First-principles data

We ran r2SCAN on a neutral Mn vacancy in Mn3B4 (Immm) (site 2a at 0 0 0, Mn-rich) and found that its defect formation enthalpy ΔHf is 2.2 eV.
We ran r2SCAN on a neutral Ba vacancy in Ba2Zn2F9 (Pnma) (site 4c at 0.04 0.25 0.22, Ba-rich) and found that its defect formation enthalpy ΔHf is 13.7 eV.